Computed values

| Crystal | Case | Functional | Remark | Reaction energy (electronic) [eV] | Thermodynamic driving force as ΔG of reaction at 200 °C, each gas at 1 bar [eV] | Thermodynamic driving force as ΔG of reaction at 300 °C, each gas at 1 bar [eV] | Thermodynamic driving force as ΔG of reaction at 400 °C, each gas at 1 bar [eV] |
|---|---|---|---|---|---|---|---|
| net reaction MoCl4(gas) + 4 BH3(gas) → Mo(solid) + 4 BH2Cl(gas) + 2 H2(gas) | - | rev-vdW-DF2 | this method missed its lab check, putting depositions too far uphill | -3.35 | -3.90 | -4.00 | -4.10 |
| reaction Ru(acac)2(CO)2(g) + 5 H2(g) → Ru(s) + 6 CO(g) + 6 CH4(g) | acac: acetylacetonate | r²SCAN+rVV10//rev-vdW-DF2 | this method missed its lab check, putting depositions too far uphill | 2.22 | -2.43 | -3.41 | -4.37 |